1. elpasolite K2NaTiF6: DFT (r2SCAN) (remark: the magnetic order is undecided) largest site-resolved magnetic moment 0.70 Bohr magnetons, saturation magnetic polarisation J_s 0.08 T, energy by which FM order is favored over the best competing order 0.0 meV per magnetic atom
2. MoRuB [No. 189]: DFT (r2SCAN) largest site-resolved magnetic moment 0.20 Bohr magnetons, saturation magnetic polarisation J_s 0.13 T, magnitude of the spin polarisation P at the Fermi energy 5 %, energy by which FM order is favored over the best competing order 1 meV per magnetic atom